Formula  Symmetry  System  Theory  Enthalpy of formation [eV per atom]
monoclinic PdTeCl  C2/m  -  r²SCAN+rVV10  -0.5
Pb2FeWO6  Fm-3m  -  r2SCAN meta-GGA  -1.7
monoclinic B₃AsO₆  C2  -  r2SCAN meta-GGA  -2.2
tetragonal YCo₁₂  I4/mmm  -  r2SCAN meta-GGA  0.0
hexagonal LuTi₂B₆  P6/mmm  -  r2SCAN meta-GGA  -1.0
cubic caesium hexabromoniobate(V)  F4̄3m  -  r²SCAN+rVV10  -1.3
ScIn4  Cmmm  -  r2SCAN meta-GGA  -0.3
rhombohedral SrMg₄SiSb₂  R3̄m  -  r2SCAN meta-GGA  -0.7
monoclinic KBe₂F₅  C2/c  -  r²SCAN+rVV10  -3.5
Sr2AgO3  Immm  -  HSE06 hybrid DFT  -1.9
tetragonal Pb₂Hg₄CdF₁₀  P4/nmm  -  r2SCAN meta-GGA  -2.0
orthorhombic YIr₂PtGa₂  Cmmm  -  r2SCAN meta-GGA  -0.8
Pd3AgCd4  P4/mmm  no spin  r2SCAN meta-GGA  -0.4
monoclinic Rb₃Cu₈S₆  C2/m  -  r2SCAN meta-GGA  -0.6
PaAl2  R-3m  -  GGA-PBE  -0.1
HoAuSb  F-43m  -  r2SCAN meta-GGA  -0.8